DFT results

| compound | symmetry | method | density of states N(E) averaged over approximately EF ± 0.4 eV [states/eV per atom] | largest on-site spin moment [μ_B] |
|---|---|---|---|---|
| Au3ZnMn2 | Cmmm, no. 65 | DFT-LDA | 0.560 | 3.831 |